Q: What does HSE06@PBE give for GaAlBN3 (space group Cmcm)?
A: The calculated smallest direct gap is 3.597 eV.

Task: estimate the HSE06 result for BiCuSeO (space group P4/nmm) (at 2.5 gigapascals).
Answer: calculated smallest direct gap 1.355 eV